A Hf atom (in Cl3Hf; bonded to 3 Cl, and to 2 O of the surface) of reacted HfCl4 (split into Cl3Hf (on Hf and O) and Cl (on Hf)) on clean surface of HfO2 in the amorphous phase (at a coverage of 0.84/nm²) was studied in PBEsol ΔSCF on r²SCAN+rVV10 geometries (remark: its lab check passed, but had no case like this; one small patch, and a learned potential made the glass; other products may be lower; less sure for a transition metal in a compound), where its Hf 4f7/2 chemical shift referenced to the substrate's own Hf 4f7/2 line equals 0.51 eV.